DFT results

r2SCAN+rVV10 run on wurtzite AlN alloyed with Mg and Ti at 8.33% and 8.33% of the cation sites, respectively, (0001) film at +1% biaxial strain, one quasi-random Al40Mg4Ti4N48 cell finished: mean Born effective charge of Al (perpendicular to c) = 2.58 e, mean Born effective charge of Al (along c) = 2.75 e, mean Born effective charge of Mg (perpendicular to c) = 1.82 e, mean Born effective charge of Mg (along c) = 2.13 e, mean Born effective charge of Ti (perpendicular to c) = 3.40 e, mean Born effective charge of Ti (along c) = 3.90 e
PBEsol ΔSCF on r2SCAN+rVV10 geometries run on hydroxyl-covered anatase TiO2(001) with a terminal OH density of 4.7 × 10¹⁴ cm⁻², O atom (in C6H15O3Ti; bonded to C and Ti) of the adsorbed product of the step O-Ti(OiPr)3* + H2O → O-Ti(OH)(OiPr)2* + iPrOH (earlier: Ti(OiPr)4 binds at O-H and loses OiPr as iPrOH), coverage 0.78 per nm² (remark: its lab check passed, but had no case like this; the real surface's full reconstruction is left out; the product may have lower forms) finished: core-level O 1s binding energy (from the vacuum level of the adsorbate-free surface, calibrated to one measured line) = 536.69 eV, core-level O 1s binding-energy shift (relative to the substrate's own line) = 1.01 eV
DFT (r2SCAN) run on low-density a-InGaZnO4 model with ρ = 4.75 g·cm⁻³, O atom (bonded to 2 In and 1 Zn at 1.91 to 2.07 Å), defect-free, quenched sample 4 (remark: such values missed their lab check; a learned potential made the glass; the sign means little, as η is near 1) finished: quadrupole coupling C_Q of ¹⁷O = 5.61 MHz, field-gradient asymmetry η = 0.98
HISS run on interstitial Cl in amorphous In-Ga-Zn oxide (In:Ga:Zn = 3:2:1), at a site where it rests at charge -1 as a chloride ion, with Cl bonded to In at 2.47 Å, In at 2.57 Å, In at 2.82 Å, Fermi level at the conduction band minimum, against ½Cl2 (remark: a learned potential made the glass; not checked against measurements; one site in one model) finished: formation energy (charge -1) = -0.96 eV